DFT results

CdMg₂S₅Zn₂ [R3m] by PBEsol → direction-averaged hole mass mh (harmonic mean) 0.559 m_0, VRH shear modulus G 22.34 GPa, E_Hill 60.10 GPa, C11 95.74 GPa, C12 51.36 GPa
tetragonal zirconium trialuminide, (100) surface, thickness t = 8.0 Å by PBE (remark: doubtful: it includes the strain energy of another functional's geometry) → E_surf 1.67 J/m²
ordered InAs₀.₇₅Sb₀.₂₅ [P3m1], (112̄0) surface, thickness t = 8.9 Å by PBE+D3(BJ) → electron affinity 3.85 eV
CdN₂Si [R3m], Ag replacing Cd (Ag_{Cd}), 1 out of 7 by PW91 → total spin magnetic moment of the cell 1.074 μ_B, largest single-site spin moment (m_max) 0.220 μ_B
MoS₄Sn [Pmmn], 2D sheet, layer count 1 by PBE+D3(BJ) → average DOS within approximately ±0.2 eV of the Fermi level 0.359 states/eV per atom
pyrite-type rhodium diselenide by PBE → average DOS within approximately ±0.4 eV of the Fermi level 0.673 states/eV per atom
FeTi2S4 [C2/m], (001) surface, 5.0 Å film by PBE (remark: doubtful) → average DOS within approximately ±0.2 eV of the Fermi level 0.745 states/eV per atom
La₃Sc [Imm2], Hf replacing Sc (Hf_{Sc}), x_Hf = 11.1% by PBEsol → average DOS within approximately ±0.4 eV of the Fermi level 1.637 states/eV per atom
AlAsGaIn₂P₃ [Cm] by r2SCAN+D3(BJ) (remark: doubtful: it includes the strain energy of another functional's geometry) → In₂Ga₂P₃As–In₂Al₂P₃As mixing energy (Cm endmembers as reference) 2.553 meV per atom
spinel zinc gallium oxide [Fd3̄m] by MACE-MPA-0 (machine-learned potential) → formation enthalpy -1.94 eV atom⁻¹
GeSeSnTe [R3m], neutral Te monovacancy (V_{Te}), 28 atoms per supercell by TPSS → computed maximum gap around the Fermi energy 0.338 eV, computed energy separation between the highest filled and lowest empty states 0.000 eV
BInP₂, (112̄0) thin film, around 7 Å in thickness, indices relative to the ordered structure's axes, outermost P exchanged for Sb by PBEsol → electron affinity 4.31 eV
AuScO2 [R-3m], Pb substituting for Sc, 1 in 7 by PBE → computed maximum gap around the Fermi energy 2.296 eV, computed energy separation between the highest filled and lowest empty states 0.000 eV
ordered NbAs₀.₅P₀.₅ [Imm2], (010) surface, thickness t = 5.1 Å by PET-OMat-S (machine-learned potential) → E_surf 2.36 J/m²
dibismuth tritelluride (Bi₂Te₃) [R3̄m] by HSE06@PBE → computed minimum direct energy gap 0.528 eV [lab value: smallest direct gap = 0.18 eV]
CdIn [P4/nmm], (110) surface, thickness t = 4.5 Å by PBEsol → E_surf 0.60 J/m²
PtTe [R3̄m] by LDA → average DOS within approximately ±0.4 eV of the Fermi level 0.468 states/eV per atom
B₄N₃P, 2D sheet by PET-MAD-S 1.6 (machine-learned potential) (remark: doubtful: the cell and its end members may not have kept one structure) → mixing energy relative to isostructural BN and BP sheets 404.2 meV per atom
ordered GaSb₀.₇₅As₀.₂₅ [P4̄3m] by PET-OMat-S (machine-learned potential) → formation enthalpy -0.17 eV atom⁻¹
NaCl-type silver monochloride, (001) surface, thickness t = 10.9 Å by PBE0@PBE → E_vac − E_VBM 6.97 eV [lab value: AgCl (Fm-3m): ionisation energy = 6 eV (photoemission threshold)]
YMnSi [P4/nmm], (100) surface, 3.9 Å film by PBEsol → work function Φ 3.31 eV
LuO₃Sb [R3̄] by PBEsol → computed energy gap 2.77 eV
fcc Ir [Fm-3m] by r2SCAN → average DOS within approximately ±0.2 eV of the Fermi level 0.888 states/eV per atom, Fermi-surface average of vF 8.114 10⁵ m/s
ordered Si₀.₅Sn₀.₂₅Ge₀.₂₅ [P2₁/m] by GFN1-xTB (tight binding) → SiSn–SiGe mixing energy (R3̄m endmembers as reference) -129.9 meV per atom